{"formula": "CaMn(PO₄)₂", "sg": "P3̄, trigonal", "xc": "r2SCAN+U", "modulus of rigidity [GPa]": 44.9, "Young modulus [GPa]": 111, "Poisson's ratio ν": 0.24, "theoretical density [g/cm3]": 3.53, "bulk modulus [GPa]": 70.5, "universal anisotropic index": 0.48}
{"formula": "MoBe₂₂", "sg": "Fd3̄m, cubic", "xc": "r²SCAN", "modulus of rigidity [GPa]": 160, "Young modulus [GPa]": 344, "Poisson's ratio ν": 0.07, "theoretical density [g/cm3]": 2.53, "bulk modulus [GPa]": 134, "universal anisotropic index": 0.01, "experimental value": "density = 2.485 g/cm³ (X-ray density)"}
{"formula": "Mg₅Rh₂", "sg": "P6₃/mmc, hexagonal", "xc": "r²SCAN", "modulus of rigidity [GPa]": 34.2, "Young modulus [GPa]": 89.2, "Poisson's ratio ν": 0.31, "theoretical density [g/cm3]": 4.29, "bulk modulus [GPa]": 76.6, "universal anisotropic index": 0.12}
{"formula": "La₂NiS", "sg": "Cmcm, orthorhombic", "xc": "r²SCAN", "modulus of rigidity [GPa]": 22.8, "Young modulus [GPa]": 60.6, "Poisson's ratio ν": 0.33, "theoretical density [g/cm3]": 6.17, "bulk modulus [GPa]": 53.7, "universal anisotropic index": 2.6}
{"formula": "ScZr₂NbC₄", "sg": "P2/m, monoclinic", "xc": "r²SCAN", "modulus of rigidity [GPa]": 173, "Young modulus [GPa]": 416, "Poisson's ratio ν": 0.20, "theoretical density [g/cm3]": 6.17, "bulk modulus [GPa]": 233, "universal anisotropic index": 0.02}
{"formula": "HfMo₇", "sg": "Im3̄m, cubic", "xc": "r²SCAN", "modulus of rigidity [GPa]": 109, "Young modulus [GPa]": 285, "Poisson's ratio ν": 0.31, "theoretical density [g/cm3]": 10.9, "bulk modulus [GPa]": 247, "universal anisotropic index": 0.34}
{"formula": "CsK₂Ag₃Sb₂", "sg": "R3̄m, rhombohedral", "xc": "r2SCAN+rVV10", "modulus of rigidity [GPa]": 13.1, "Young modulus [GPa]": 33.2, "Poisson's ratio ν": 0.26, "theoretical density [g/cm3]": 5.09, "bulk modulus [GPa]": 23.5, "universal anisotropic index": 0.63}
{"formula": "NiRuCuSi", "sg": "F4̄3m, cubic", "xc": "r²SCAN", "modulus of rigidity [GPa]": 81.0, "Young modulus [GPa]": 218, "Poisson's ratio ν": 0.35, "theoretical density [g/cm3]": 8.96, "bulk modulus [GPa]": 240, "universal anisotropic index": 0.63}
{"formula": "Ag₃Mn₃TiS₈", "sg": "R3̄m, rhombohedral", "xc": "r²SCAN", "modulus of rigidity [GPa]": 14.4, "Young modulus [GPa]": 40.6, "Poisson's ratio ν": 0.41, "theoretical density [g/cm3]": 4.76, "bulk modulus [GPa]": 71.6, "universal anisotropic index": 9.0}
{"formula": "Y₆Ru₅Ag", "sg": "Immm, orthorhombic", "xc": "r²SCAN", "modulus of rigidity [GPa]": 45.5, "Young modulus [GPa]": 120, "Poisson's ratio ν": 0.32, "theoretical density [g/cm3]": 7.89, "bulk modulus [GPa]": 110, "universal anisotropic index": 0.23}
{"formula": "Pd₄AgAl₅", "sg": "P4/mmm, tetragonal", "xc": "r²SCAN", "modulus of rigidity [GPa]": 53.5, "Young modulus [GPa]": 144, "Poisson's ratio ν": 0.34, "theoretical density [g/cm3]": 7.62, "bulk modulus [GPa]": 154, "universal anisotropic index": 1.9}
{"formula": "LaMgRu", "sg": "C2/m", "xc": "r²SCAN", "modulus of rigidity [GPa]": 25.6, "Young modulus [GPa]": 67.3, "Poisson's ratio ν": 0.32, "theoretical density [g/cm3]": 6.31, "bulk modulus [GPa]": 60.0, "universal anisotropic index": 0.54}
{"formula": "V₄W₄Mo₃", "sg": "C2/m, monoclinic", "xc": "r²SCAN", "modulus of rigidity [GPa]": 99.4, "Young modulus [GPa]": 265, "Poisson's ratio ν": 0.33, "theoretical density [g/cm3]": 12.5, "bulk modulus [GPa]": 263, "universal anisotropic index": 0.35}
{"formula": "Ti₂RhSn", "sg": "P4/mmm, tetragonal", "xc": "r²SCAN", "modulus of rigidity [GPa]": 54.5, "Young modulus [GPa]": 146, "Poisson's ratio ν": 0.34, "theoretical density [g/cm3]": 7.87, "bulk modulus [GPa]": 150, "universal anisotropic index": 2.3}
{"formula": "BaLaPd₈B₂", "sg": "P6/mmm, hexagonal", "xc": "r²SCAN", "modulus of rigidity [GPa]": 50.0, "Young modulus [GPa]": 132, "Poisson's ratio ν": 0.32, "theoretical density [g/cm3]": 9.38, "bulk modulus [GPa]": 125, "universal anisotropic index": 0.24}
{"formula": "Sr₂CoScAsO₃", "sg": "P4/nmm, tetragonal", "xc": "r²SCAN", "modulus of rigidity [GPa]": 57.4, "Young modulus [GPa]": 145, "Poisson's ratio ν": 0.26, "theoretical density [g/cm3]": 5.27, "bulk modulus [GPa]": 98.8, "universal anisotropic index": 0.17}